Simulation summary

Within r2SCAN+rVV10, triclinic BiClF₈ in P1̄, No. 2 is found to have an electrons per atom (filled shells, Bi 6s) of 0.9, a band centre from the valence band top (filled shells, Bi 6s) of -8.22 eV, an electrons per atom (filled shells, Bi 6p) of 0.8, a band centre from the valence band top (filled shells, Bi 6p) of -3.60 eV, an electrons per atom (filled shells, Cl 3p) of 3.4 and a band centre from the valence band top (filled shells, Cl 3p) of -4.46 eV. Within r2SCAN+rVV10, Ca3Th2HfAs6 in C2/m is found to have an electrons per atom (filled shells, Th 6d) of 2.5, an electrons per atom (filled shells, Th 5f) of 0.6, a band centre from the valence band top (filled shells, Th 5f) of -1.28 eV, an electrons per atom (filled shells, Hf 5d) of 2.6, an electrons per atom (filled shells, As 4s) of 1.6 and a band centre from the valence band top (filled shells, As 4s) of -9.96 eV.